DFT results

orthorhombic PbMgCdO4 [Imma]
functional: r²SCAN
formation energy: -1.65 eV per atom

monoclinic CH2ClHgN5 [P2_1/c]
functional: r2SCAN+rVV10
bulk modulus: 39 GPa

monoclinic FeAu3O6 [C2/m]
functional: r2SCAN+U
sizes of spin moments (with spin-orbit coupling, Fe): 3.95 μB

In2Ga3Sn [C2/c]
functional: r²SCAN
states at the Fermi level per eV per atom of its element (In 5s): 0.12
states at the Fermi level per eV per atom of its element (In 5p): 0.24
states at the Fermi level per eV per atom of its element (Ga 4s): 0.096
states at the Fermi level per eV per atom of its element (Ga 4p): 0.29
states at the Fermi level per eV per atom of its element (Sn 5s): 0.076
states at the Fermi level per eV per atom of its element (Sn 5p): 0.40

Cs6NiSi2S8 [P-1]
functional: r2SCAN + SOC
r2SCAN gap with the coupling: 1.47 eV

cubic NbFe4Zn [F-43m]
functional: r²SCAN
permittivity at 633 nm (ε1): 3.2
permittivity at 633 nm (ε2): 26

SrCa2Se3 [P-3m1]
functional: r2SCAN+rVV10
formation energy: -2.34 eV per atom

hexagonal CaIr3B2 [P6/mmm]
functional: r²SCAN
absorption of a small sphere in water (400 to 700 nm): 12 μm²/μm³
absorption of a small sphere in water (700 to 1350 nm): 7.6 μm²/μm³

In2HfI4Br2 [C2/m]
functional: r2SCAN+rVV10 shifted to the HSE06 gap
refractive index at long wavelengths: 2.37
electronic permittivity: 5.63
refractive index at 589 nm: 2.57
birefringence at long wavelengths: 0.090
birefringence at 589 nm: 0.150
Abbe number: 8.1

hexagonal Mg4Ir2InGe [P-6m2]
functional: r²SCAN
mean Bader charge (Mg): 1.54 e
mean Bader charge (Ir): -2.94 e
mean Bader charge (In): 0.00 e
mean Bader charge (Ge): -0.31 e

monoclinic BaCeAlS4 [P2_1/m]
functional: r2SCAN+rVV10
net magnetic moment: 0.00 μB per atom

monoclinic C7H3NO4Pb [P2_1/c]
functional: r2SCAN+rVV10
energy above hull: 205 meV/atom
cohesive energy: 5.54 eV/atom
density: 3.43 g/cm³
formation energy with spin-orbit coupling: -0.502 eV/atom